First-principles data

* Ag2GaBS4 [I-4], (100) surface, 8.2 Å film: r²SCAN electron affinity 3.98 eV
* Ca2CdSbBi [Cmc2_1, no. 36], (100)-oriented surface, 9.3 Å thick film: GGA-PBEsol electron affinity 3.62 eV
* InAl3P4 [Cm], (010) surface, 9.8 Å film: DFT-LDA electron affinity 4.10 eV
* BaH2TeO2F4 [Pmn2_1, no. 31], (100)-oriented surface, 12.3 Å thick film: PBEsol+D3(BJ) electron affinity 2.09 eV
* SbSeCl, Br substituting for Cl in a sheet, 1-in-12 replacement: HSE (remark: doubtful) electron affinity 4.38 eV
* Mg2CdZn2Se5 [Imm2], (100) surface, 4.1 Å film: N12 electron affinity 3.13 eV
* TaWReS6 [Cm, no. 8], freestanding sheet, N = 3 layers: r²SCAN+D3(BJ) (remark: doubtful) electron affinity 4.52 eV
* Bi3AsSe3 [P2_1/m, no. 11], (010)-oriented surface, 8.4 Å thick film: DFT-LDA electron affinity 4.36 eV